DFT results

HLE17 predicts that ZrSi2-type hafnium digermanide has a D(E) averaged from about 0.2 eV below to about 0.2 eV above E_F of 0.277 states/eV per atom. HISS gives intermetallic Ta3Mo4 [R-3m, rhombohedral] a D(E) averaged from about 0.2 eV below to about 0.2 eV above E_F of 0.408 states/eV per atom. HSE06 gives a (110)-oriented surface of La6Co2N (lanthanum cobalt nitride) [C2/m, monoclinic] (14.9 Å film) a D(E) averaged from about 0.2 eV below to about 0.2 eV above E_F of 0.708 states/eV per atom. HSE06 gives a (10-10)-oriented surface of Sc3ZnAl3Ge2 (scandium zinc aluminum germanide) [P-62m, hexagonal] (11.7 Å film) a D(E) averaged from about 0.2 eV below to about 0.2 eV above E_F of 0.244 states/eV per atom. v2-sregTM predicts that a (10-10)-oriented surface of intermetallic Ca3Pt2In3 [P-62m, hexagonal] (12.7 Å film) (remark: doubtful) has a D(E) averaged from about 0.2 eV below to about 0.2 eV above E_F of 0.531 states/eV per atom. SG4 predicts that a (001)-oriented surface of Y2GeSb [Cmcm, orthorhombic] (6.1 Å film) has a D(E) averaged from about 0.2 eV below to about 0.2 eV above E_F of 0.642 states/eV per atom. HSE06 predicts that a (110)-oriented surface of intermetallic AgCuAl3 [I4mm, tetragonal] (7.9 Å film) has a D(E) averaged from about 0.2 eV below to about 0.2 eV above E_F of 0.365 states/eV per atom. HSE06 predicts that the (10-10) surface of YNi2Ga [R-3m] (11.8 Å film) has a D(E) averaged from about 0.2 eV below to about 0.2 eV above E_F of 0.469 states/eV per atom.